Within r2SCAN+rVV10, tricarbonyl(trimethylenemethane)ruthenium adsorbed on a full inhibitor layer of pyridine (bound by pyridine → C5H4N* + ½ H2; 4.2 per nm²) on bare platinum(111) (simulation cell cross-section 1.67 nm²) is found to have a minimum interatomic distance between C of the adsorbed molecule and H of the inhibitor layer of 2.57 Å, a height of the precursor Ru atom above the topmost heavy atom of the undisturbed layer of 3.3 Å and a net Bader charge of the adsorbed molecule of -0.01 e.

Hf(NO3)4 adsorbed on a full inhibitor layer of acetylacetone (enol) (bound by Hacac + OH* → C5H7O2* + H2O; 3.3 per nm²), less one molecule per cell, on amorphous HfO2 with 6.7 OH/nm² (simulation cell cross-section 1.19 nm²) was studied in transition-state theory on r2SCAN+rVV10 (remark: not checked against measurements; one patch of a glass that a learned potential made; with estimated vibrations), where its log10 A (s⁻¹), molecular desorption, 250 °C equals 17.7.

Within transition-state theory on r2SCAN+rVV10, Mo(CO)6 adsorbed on a full inhibitor layer of butyltrihydroxysilane (bound by Si(nBu)(OH)3 → SiC4H11O3* + ½ H2; 5.2 per nm²) on bare Mo(110) (1.54 nm² cell, gas at 10 Pa) (remark: not checked against measurements; the reference layer relaxed to a lower form; with estimated vibrations) is found to have a common logarithm of the fraction of sites occupied by the intact molecule at equilibrium at 250 °C, disregarding reactions of -9.6.

The reaction RuO4 → RuO3* + O* at a full inhibitor layer of 1-octanethiol (bound by OctSH → C8H17S* + ½ H2; 5.6 per nm²), less one molecule per cell, on bare TiN(100) (1.78 nm² cell) was studied in optB88-vdW//r2SCAN+rVV10 (remark: not checked against measurements; from a constrained structure, not a true saddle; the reference layer relaxed to a lower form), where its apparent barrier (transition state vs. separated reactants) equals -4.13 eV, its activation barrier relative to the adsorbed state equals 1.09 eV and its increase in TS energy caused by the inhibitor, relative to the uninhibited surface, each at its best site equals 1.94 eV.

The reaction C2F3O2* + H2 → CF3COOH + H* at a full inhibitor layer of CF3COOH (bound by CF3COOH → C2O2F3* + ½ H2; 6.1 per nm²) on bare Cu(111) (1.48 nm² cell, gas at 10 Pa) was studied in transition-state theory on rev-vdW-DF2//r2SCAN+rVV10 (remark: r2SCAN+rVV10 missed its lab check on layers' densities and losses), where its E_a(from adsorbed state, 250 °C) in the Arrhenius rate law equals 0.52 eV, its log10 of the forward rate constant from the adsorbed state (s⁻¹) at 250 °C equals 7.8, its log10 k_r (reverse reaction, k_r in s⁻¹) at 250 °C equals 6.8 and its log10 of the reaction probability per impingement at T = 250 °C equals -9.6.

Bis(ethylcyclopentadienyl)ruthenium adsorbed on a full inhibitor layer of (dimethylamino)dimethyl(octyl)silane (bound by SiMe2(nOct)(NMe2) → SiC12H28N* + ½ H2; 1.9 per nm²), less one molecule per cell, on bare ruthenium(0001) (simulation cell cross-section 1.57 nm²) was studied in r2SCAN+rVV10 (remark: not checked against measurements; the reference layer relaxed to a lower form), where its E_ads of the molecule (negative = bound) equals -1.25 eV.

HfCl4 adsorbed on a full inhibitor layer of butanethiol (bound by BuSH → C4H9S* + H*; 3.6 per nm²), less one molecule per cell, on bare CoSi2(111), ending in a Si-Co-Si trilayer (1.10 nm² cell, gas at 10 Pa) was studied in transition-state theory on rev-vdW-DF2//r2SCAN+rVV10 (remark: not checked against measurements; with estimated vibrations), where its common logarithm of the fraction of sites occupied by the intact molecule at equilibrium at 250 °C, disregarding reactions equals -8.0.

Within transition-state theory on r2SCAN+rVV10, the reaction O-H* + Ru(acac)3 → O-Ru(acac)2* + Hacac (Ru(acac)3 = tris(acetylacetonato)ruthenium) on hydroxylated (-111) surface of monoclinic ZrO2, with 4.5 bridging OH groups per nm² (1.33 nm² supercell, gas pressure 10 Pa) (remark: this method missed its lab check on sticking probabilities; a lower, reacted state exists; an upper limit; crowded by its periodic images) is found to have a log10 of net reaction events per site per second at 150 °C, disregarding competing reactions of 1.1, a log10 of net reaction events per site per second at 250 °C, disregarding competing reactions of 0.0, a log10 of net reaction events per site per second at 350 °C, disregarding competing reactions of -0.7 and a log10 of net reaction events per site per second at 450 °C, disregarding competing reactions of -1.2.